Computed values

formula  measured  theory  lattice constant a [Å]  lattice constant c [Å]
Nb2AlC MAX phase  a = 3.1, c = 13.8 Å (MAX phase)  SCAN  3.101  13.890